DFT results

Formula; Symmetry; Functional; Remark; Result
VHf3NbC5; Imm2; MGGAC; -; density of states within about 0.2 eV of the Fermi energy 0.281 states/eV per atom
Fe2CoPt7Ni4; P4mm; HSE06 hybrid DFT; doubtful: the cell isn't fully relaxed; "density of states within about 0.4 eV of the Fermi energy 0.372 states/eV per atom; spin polarization around the Fermi energy -43.58 %; largest atomic spin magnetic moment 3.558 μ_B"